revTPSS predicts that SrNbO2Se (space group P4/mmm) has a density of states within about 0.2 eV of the Fermi energy of 0.297 states/eV per atom.